{"compound": "half-Heusler VCoSb", "experiment": "saturation moment per atom 0.06 μB (C1b, annealed at 850 C, weak itinerant ferromagnet, static magnetization)", "method": "r2SCAN", "net spin moment [μB per atom]": 0.33}
{"compound": "Nd₃Ni₂Al₅", "space_group": "P4/mbm", "method": "r2SCAN+rVV10", "remark": "4f moments left out", "net spin moment [μB per atom]": 0.00}
{"compound": "antifluorite Mg2Ge", "space_group": "Fm-3m", "method": "HSE06", "net spin moment [μB per atom]": 0.00}
{"compound": "NiWO4", "space_group": "P2/c", "method": "r2SCAN+U", "net spin moment [μB per atom]": 0.00}
{"compound": "TbMnO3", "space_group": "Pnma", "method": "r2SCAN+U", "remark": "4f moments left out", "net spin moment [μB per atom]": 0.80}
{"compound": "FeV₂O₆", "space_group": "C2/c", "method": "r2SCAN+U", "net spin moment [μB per atom]": 0.00}
{"compound": "C₂N₂S₃", "space_group": "Pnma", "method": "r2SCAN+rVV10", "net spin moment [μB per atom]": 0.00}
{"compound": "Cu9Fe9S16", "space_group": "P-42m", "method": "r2SCAN", "remark": "the magnetic order is undecided", "net spin moment [μB per atom]": 0.09}
{"compound": "wolframite-type NiMoO₄", "method": "HSE06", "net spin moment [μB per atom]": 0.00}
{"compound": "2H-NbS₂", "space_group": "P6₃/mmc", "method": "r2SCAN+rVV10", "net spin moment [μB per atom]": 0.00}
{"compound": "Sr₂Bi₂Se₅", "space_group": "P-3m1", "method": "r2SCAN+rVV10", "net spin moment [μB per atom]": 0.00}
{"compound": "CuAlTeS", "space_group": "Cc", "method": "r2SCAN+rVV10", "net spin moment [μB per atom]": 0.00}
{"compound": "NaLi2Sb", "space_group": "Fm-3m", "method": "r2SCAN+rVV10", "net spin moment [μB per atom]": 0.00}
{"compound": "Mn₆FeZnN₂", "space_group": "P4/mmm", "method": "r2SCAN", "remark": "the magnetic order is undecided", "net spin moment [μB per atom]": 1.67}
{"compound": "YFeCo3B", "space_group": "P6/mmm", "experiment": "saturation moment per atom 0.717 μB", "method": "r2SCAN", "net spin moment [μB per atom]": 0.00}
{"compound": "Ag2MoTe4O12", "space_group": "C2/c", "method": "r2SCAN", "net spin moment [μB per atom]": 0.00}
{"compound": "MoGa2", "space_group": "Fddd", "method": "r2SCAN+rVV10", "net spin moment [μB per atom]": 0.00}
{"compound": "LaNiAs₂", "space_group": "P4/nmm", "method": "r2SCAN", "net spin moment [μB per atom]": 0.00}
{"compound": "Al₂VO₅", "space_group": "C2/c", "method": "r2SCAN+U+rVV10", "net spin moment [μB per atom]": 0.00}
{"compound": "CoAl₂O₄", "space_group": "Fd-3m", "method": "r2SCAN", "net spin moment [μB per atom]": 0.00}
{"compound": "ThFeCo₄", "space_group": "P-6m2", "method": "r2SCAN", "net spin moment [μB per atom]": 1.38}
{"compound": "K₂Mg₃S₄", "space_group": "P2/c", "method": "r2SCAN+rVV10", "net spin moment [μB per atom]": 0.00}
{"compound": "Y₂Ir₂Si", "space_group": "C2/c", "method": "r2SCAN", "net spin moment [μB per atom]": 0.00}
{"compound": "Al₂SbP", "space_group": "I-42d", "method": "r2SCAN", "net spin moment [μB per atom]": 0.00}
{"compound": "Li₄Sr₃P₄", "space_group": "Immm", "method": "LAK", "net spin moment [μB per atom]": 0.00}
{"compound": "BiSc(BO₃)₂", "space_group": "R-3", "method": "r2SCAN", "net spin moment [μB per atom]": 0.00}
{"compound": "BaSrYBiO₆", "space_group": "F-43m", "method": "r2SCAN", "net spin moment [μB per atom]": 0.00}
{"compound": "TbCuSi₂", "space_group": "Cmcm", "method": "r2SCAN", "remark": "4f moments left out", "net spin moment [μB per atom]": 0.00}
{"compound": "CaTe3O8", "space_group": "C2/c", "method": "r2SCAN", "net spin moment [μB per atom]": 0.00}
{"compound": "Sb₈S₃", "space_group": "R-3m", "method": "r2SCAN+rVV10", "net spin moment [μB per atom]": 0.00}
{"compound": "La₂RhCu", "space_group": "P2₁/m", "method": "r2SCAN", "net spin moment [μB per atom]": 0.00}
{"compound": "CaPtGe", "space_group": "Pnma", "method": "r2SCAN", "net spin moment [μB per atom]": 0.00}